Computed values

Formula & System & Method & Remark & ε$_{∞}$,aa & ε$_{∞}$ along b & Optical-frequency dielectric constant for E ∥ c \\
\hline
SrTiO$_{3}$ (perovskite, 8 f.u.) with 1 Sc-for-Ti and 1 Nb-for-Ti substitutions & minimum-energy configuration among those sampled, fully optimized, P1 symmetry, a ≤ b ≤ c in pseudocubic notation & DFT-PBEsol & the same calculation in PBEsol on the r2SCAN+rVV10 structure missed its lab check; functionals give different space groups & 5.84 & 5.82 & 5.64 \\
rutile TiO2 with 1 Y for Ti and 1 Ta for Ti in 8 formula units & lowest arrangement found, stress-free, space group Cm, the ideal rutile cell's axes a ≤ b & DFT-PBEsol & the same calculation in PBEsol on the r2SCAN+rVV10 structure missed its lab check & 6.14 & 6.14 & 7.18 \\
perovskite-type SrTiO$_{3}$ in which tin replaces 1 of the titanium atoms in 8 formula units & stress-free, space group R3, pseudocubic axes a ≤ b ≤ c & DFT-PBEsol & the same calculation in PBEsol on the r2SCAN+rVV10 structure missed its lab check & 5.75 & 5.75 & 5.75 \\
perovskite-type SrTiO$_{3}$ in which barium replaces 4 of the strontium atoms in 8 formula units & one quasi-random cell, (111) film at +2% biaxial strain, space group Cc, pseudocubic axes a ≤ b ≤ c & DFT (LDA) & the same calculation in PBEsol on the r2SCAN+rVV10 structure missed its lab check; for one orientation of the dopants & 6.05 & 6.05 & 5.96 \\
rutile TiO2 with 1 Hf for Ti in 16 formula units & stress-free, space group Fmmm, the ideal rutile cell's axes a ≤ b & DFT (LDA) & the same calculation in PBEsol on the r2SCAN+rVV10 structure missed its lab check & 7.24 & 7.24 & 8.57 \\
TiO$_{2}$ (anatase, 8 f.u.) with B on 1 of the Ti sites and F on 1 of the O sites & most stable of the configurations tested, unstressed, P1 space group, axes in the ideal anatase setting with a ≤ b & DFT-PBEsol & the same calculation in PBEsol on the r2SCAN+rVV10 structure missed its lab check & 5.95 & 5.59 & 5.71 \\
rock-salt ZnO & stress-free, space group Fm-3m, pseudocubic axes a ≤ b ≤ c & PBEsol on r²SCAN+rVV10 geometries & this method missed its lab check & 5.37 & 5.37 & 5.37 \\
a (111) superlattice of rock-salt MgO and BeO & 3 and 1 cation planes in turn, stress-free, space group C2/m, pseudocubic axes a ≤ b ≤ c & DFT (LDA) & the same calculation in PBEsol on the r2SCAN+rVV10 structure missed its lab check; the rock-salt cell is probably only metastable & 3.10 & 3.13 & 3.13 \\
lanthanum- and vanadium-doped TiO$_{2}$ anatase (1 La and 1 V in place of titanium in 8 formula units) & most stable of the configurations tested, unstressed, P1 space group, axes in the ideal anatase setting with a ≤ b & DFT-PBEsol & the same calculation in PBEsol on the r2SCAN+rVV10 structure missed its lab check; functionals give different space groups & 6.12 & 6.13 & 5.45 \\
SrTiO$_{3}$ (perovskite, 4 f.u.) with 1 Bi-for-Sr and 1 Li-for-Sr substitutions & cell relaxed to zero stress, most favorable configuration found, in space group Pm, pseudocubic coordinate system with a ≤ b ≤ c & DFT (LDA) & the same calculation in PBEsol on the r2SCAN+rVV10 structure missed its lab check & 6.43 & 6.35 & 6.17 \\
Sn-doped anatase TiO$_{2}$ (1 Sn replacing Ti per 8 f.u.) & (001) thin film, 0% in-plane biaxial strain, P$\bar{4}$2m, ideal anatase cell setting with a ≤ b & DFT-PBEsol & the same calculation in PBEsol on the r2SCAN+rVV10 structure missed its lab check & 6.38 & 6.38 & 5.94 \\
Y-doped rutile TiO$_{2}$ with 2 Y replacing Ti and 1 O vacancy per 8 formula units & most stable of the arrangements considered, (001) epilayer, +2% equibiaxial strain, symmetry Imm2, ideal rutile lattice directions, a no longer than b & PBEsol on r²SCAN+rVV10 geometries & this method missed its lab check & 5.29 & 5.29 & 5.89 \\